ordered W0.5Mo0.5 (space group #65) by r²SCAN → plasma frequency 7.88 eV, rms Fermi velocity 9.07 ×10⁵ m/s, resistivity times mean free path 7.55 ×10⁻¹⁶ Ω m², lowest plasma frequency 7.83 eV, highest plasma frequency 7.94 eV, resistivity times mean free path along best axis 7.47 ×10⁻¹⁶ Ω m²
C14H23NO2 (space group P-1) by r2SCAN+rVV10 → electrons per atom (filled shells, N 2p) 3.5, band centre from the valence band top (filled shells, N 2p) -4.66 eV
Cu4ZrSi2 (space group #136) by r²SCAN → states at the Fermi level 0.33 per eV per atom
Fe3Co2Ga3 (space group R3m) by r²SCAN → states at the Fermi level per eV per atom of its element (Fe 3d) 0.63, states at the Fermi level per eV per atom of its element (Co 3d) 0.69, states at the Fermi level per eV per atom of its element (Ga 4s) 0.034, states at the Fermi level per eV per atom of its element (Ga 4p) 0.18
TaFrCl6 (space group #15) by r2SCAN+rVV10 → mean Bader basin volume (Fr) 39.7 Å³, mean Bader basin volume (Ta) 10.7 Å³, mean Bader basin volume (Cl) 30.2 Å³
Rh3YP2 (space group #12) by r²SCAN → formation energy -1.16 eV/atom
K2CeP2O8 (space group #14) by r²SCAN → energy above hull 0.0 meV/atom, cohesive energy 5.52 eV/atom, density 3.82 g/cm³
Au2PdBa6 (space group #14) by r²SCAN → mean Bader basin volume (Ba) 42.5 Å³, mean Bader basin volume (Pd) 42.2 Å³, mean Bader basin volume (Au) 51.8 Å³
Sc2ZrRu (space group Imm2) by r²SCAN → field gradient Vzz (Zr) 7.98 ×10²¹ V/m², field gradient's asymmetry (Zr) 0.11, quadrupole coupling size (Zr) 34.0 MHz, highest NQR line (Zr) 10.2 MHz, field gradient Vzz (Ru) -11.5 ×10²¹ V/m², field gradient's asymmetry (Ru) 0.72
AgPd3Y4 (space group #25) by r²SCAN → mean Bader basin volume (Y) 16.6 Å³, mean Bader basin volume (Pd) 29.2 Å³, mean Bader basin volume (Ag) 28.9 Å³
C4H10N8O6 (space group P-1) by r2SCAN + SOC → valence spin splitting 0.00 meV, valence spin splitting coefficient α 0.00 eV Å, conduction spin splitting 0.00 meV, conduction spin splitting coefficient α 0.00 eV Å
Ta2Ra3O8 (space group #166) by r²SCAN → nearest neighbours (Ta–O) 1.84 Å, nearest neighbours (Ra–O) 2.67 Å
Mn2NaAsO6 (space group #146) by r2SCAN+U → magnetisation 0.88 T
Hf2Pd2Au (space group Cmcm) by r²SCAN → mean Bader basin volume (Hf) 13.4 Å³, mean Bader basin volume (Pd) 19.2 Å³, mean Bader basin volume (Au) 24.3 Å³
MnNb3P6O24 (space group #1) by r2SCAN+U → site moments (Mn) 3.34 μB
YLa3N4 (space group #221) by r²SCAN → mean Bader charge (La) 1.81 e, mean Bader charge (Y) 1.97 e, mean Bader charge (N) -1.85 e